Computed values

r2SCAN+U predicts that Li4Co3O7 (space group Cm) has a density of 4.74 g/cm^3 and a formation energy with respect to competing phases of 44 meV/atom. r2SCAN+rVV10 predicts that Br2FGaMgO (space group P-1) has a calculated band gap of 3.7 eV.